Simulation summary

Calculations on a surface Mo atom (bonded to H, O and 10 Mo, and to Si of the adsorbate; 1.1 Å below the adsorbate-free surface's top heavy atom) beside reacted trisilylamine (split into H6NSi3 (on Mo and O) and 3 × H (on Mo)) on Mo(110)-(2×1) with 0.5 ML of O in threefold hollow sites (coverage 0.89 per nm²) with r2SCAN+rVV10 (remark: other products may be lower) yield a d(Mo–H) of 2.02 angstrom, a d(Mo–O) of 2.13 angstrom, a shortest Mo–Mo bond length of 2.61 angstrom, a longest Mo–Mo bond length of 3.30 angstrom and a bond length between surface Mo and adsorbate Si of 2.64 angstrom.